Computed values

Q: What does a mean-field microkinetic model on optB88-vdW//rev-vdW-DF2 (worse than guessing on published processes) give for thermal ALD of ruthenium on Ru(0001) with RuH2(PF3)4 as the precursor, followed by HI and then H2 (doses: 10 Pa for 2 s then 100 Pa for 10 s then 100 Pa for 10 s, with 5 s purges) (remark: this model missed its lab check; unlimited, CVD-like growth from an endless supply of gas)?
A: The net Ru growth per cycle (100 °C) is 0.36 atoms/nm², the net Ru growth per cycle (200 °C) is 0.29 atoms/nm², the net Ru growth per cycle (300 °C) is 0.46 atoms/nm² and the net Ru growth per cycle (400 °C) is 0.62 atoms/nm².

Q: What does LAK on r²SCAN geometries give for α-Ga2O3 (R-3c) with a 3.12% In fraction on the Ga sublattice (1.3×10²¹ cm⁻³) (periodically repeated neutral dopants, lattice constants fixed at the undoped r2SCAN values, no SOC) (remark: not checked against measurements)?
A: The dopant scattering potential for electrons (rms matrix element times cell volume, between states 0.70 Å⁻¹ apart and 1.31 eV from the band edge) is 10 eV Å³.

Task: estimate the RPBE//rev-vdW-DF2 result for the surface step AlH2(CH3O)* → AlH2* + CH3O* on Al-terminated ZrAl3(110) with the D0₂₃ structure (remark: this method puts whole depositions too far uphill).
Answer: reaction energy (each species adsorbed separately) 0.24 eV

Task: estimate the optB88-vdW//rev-vdW-DF2 result for the reaction Rh(acac)3* → Rh(CH3C(O)CHC(CH2)O)(acac)2* + H* on Rh(211) precovered with 10.1 H per nm² (1.78 nm² cell, acac: acetylacetonate) (remark: the same calculation in rev-vdW-DF2 missed its lab check on clean surfaces' barriers).
Answer: activation barrier from the adsorbed reactant 0.71 eV and energy of the transition state less that on the clean surface, both relative to the gas 0.89 eV

Task: estimate the DD-PBE0 on HSE06 geometries result for a Co dopant on a Hf site (CoHf) in hafnium(IV) silicate [I4_1/amd] (charge -1, spin 2, about C2v symmetry, nucleus: Si with 4 O at 1.61 to 1.62 Å, 2.79 Å from the atom with the most spin).
Answer: net spin on the atom (in its Voronoi cell) 0.000 electrons

Task: estimate the r²SCAN+rVV10 result for the reaction Na-O + NH3 → Na-NH2 + H-O of one molecule with one Na-O bond in glassy Na2Si2O5 (saddle-point configuration, typical Na–O bond 2.33 Å, attacked Na with 5 O, leaving O bonded to 1 Si and 3 Na, angles to the bond 94°, 101° and 113°) (remark: a learned potential made the glass; other bonds change too; the attacked bond doesn't fully break).
Answer: Bader charge of the attacked Na 0.85 e, Bader charge of the leaving O -1.49 e, Bader charge of the molecule's N -1.39 e and Bader charge of the transferred H 0.64 e

Task: estimate the DFT-HSE06 result for the vacancy-Sc pair (VMg–ScMg) in B1 magnesium monoxide (charge +1, spin 1, about C2v symmetry, nucleus: Mg with 6 O at 2.06 to 2.12 Å, 2.12 Å from the atom with the most spin) (remark: HSE06, which gave the structure, may spread the hole too far).
Answer: quadrupole coupling eQVzz/h of ²⁵Mg -2.42 MHz, field-gradient asymmetry η 0.44, net spin on the atom (in its Voronoi cell) -0.009 electrons, net s spin on the atom (in its PAW sphere) -0.002 electrons, net p spin on the atom (in its PAW sphere) -0.002 electrons and net d spin on the atom (in its PAW sphere) -0.001 electrons

Task: estimate the PBEsol on HSE06 geometries result for In on Hf's site next to interstitial Cu in monoclinic HfO2 [P21/c] (charge -1, spin 1/2, about C1 symmetry, nucleus: Hf with 7 O at 2.08 to 2.30 Å and 1 Cu at 2.58 Å, 2.58 Å from the atom with the most spin) (remark: hardly checked against measurements for such a metal; this charge is never the stable one; the orbital term is left out, and may be large; the isotropic part lacks core polarization).
Answer: isotropic ¹⁷⁷Hf hyperfine coupling a 27.9 MHz and axial ¹⁷⁷Hf hyperfine coupling b (A∥ = a + 2b) 8.04 MHz

Task: estimate the B3LYP-D4/C-PCM with no outer waters result for aqueous [Ti(C5H7O2)2(H2O)2]²⁺ (octahedral, singlet, ligand bound by 4 carbonyl O; ligand, in any protonation state: acetylacetonate).
Answer: shortest bond length from Ti to the ligand's carbonyl O 1.861 Å, longest bond length from Ti to the ligand's carbonyl O 1.955 Å, shortest bond length from Ti to water 2.071 Å and longest bond length from Ti to water 2.091 Å

Task: estimate the LAK on r²SCAN geometries result for a Zn atom (bonded to 4 O; 3.68 Å from the defect) at an O vacancy (charge +2; the missing O was bonded to 2 In and 2 Zn; nearest metals Zn at 1.9 Å, In at 1.9 Å, Zn at 2.0 Å, In at 2.5 Å and Zn at 3.0 Å) in indium zinc oxide (amorphous, 1 In per 2 Zn) (remark: such values missed their lab check; a learned potential made the glass).
Answer: quadrupole coupling C_Q of ⁶⁷Zn -12.3 MHz

Task: estimate the DFT-r2SCAN result for Cl trapped at a vacancy of Pd in Pd2Si [P-62m] (the lowest of the inequivalent Pd sites) (remark: not checked against measurements).
Answer: log10 of the vacancies per host atom needed to trap half of the Cl (100 °C) -19.0, log10 of the vacancies per host atom needed to trap half of the Cl (400 °C) -11.0 and log10 of the vacancies per host atom needed to trap half of the Cl (800 °C) -7.3

Task: estimate the rev-vdW-DF2 result for Al(Me-amd)I2 adsorbed on Al/Cu-terminated η2-CuAl(001) (axes b < c < a) (Me-amd: N,N'-dimethylacetamidinate).
Answer: longest C-N bond length within the adsorbate 1.54 Å, C-C bond length within the adsorbate 1.52 Å and Al-I bond length within the adsorbate 2.87 Å